Simulation summary

Q: What does DD-r2SCAN give for an As substitutional on O in alpha-Al2O3 (space group R-3c, rhombohedral) (total spin moment of 0 μB in the +5 charge state and 1 μB in the +4 charge state) (remark: it has rearranged away from the named sites; an unsure charge correction; such values missed their lab check)?
A: The free-to-bound emission linewidth at 0 K (electron capture in charge state +5) is 0.73 eV and the 0 K emission peak width (FWHM) for capture of a VBM hole by the +4 charge state is 0.71 eV.

Task: estimate the HISS result for the Mg–Mg complex (Mg_Si–Mg_Si) in 4H-SiC (both on k sites of Si, spin moment 2 μB in charge state -2 and 1 μB in charge state -3) (remark: the spin is unsure; the pair isn't bound at some charges; such values missed their lab check).
Answer: free-to-bound emission linewidth at 0 K (electron capture in charge state -2) 0.47 eV and 0 K emission peak width (FWHM) for capture of a VBM hole by the -3 charge state 0.39 eV